| formula | case | method | remark | energy of the transition state relative to the neutral dangling bond alone, H2 in the gas and an electron at the conduction edge of Si0.75Ge0.25 [eV] |
|---|---|---|---|---|
| SiO2 on Si0.75Ge0.25(001) strained to the silicon lattice | Si dangling bond (backed by two Si and one Ge, a model of the Pb1 centre) near the interface, 1.0 Å into the Si0.75Ge0.25 from interface 1, total charge -1, reaction: Si-H + H in a bond of the channel → bare Si + H2 | DFT-HSE06 | one path at one site in one model; the bonds that change differ from those named; this method missed its lab check | 1.14 |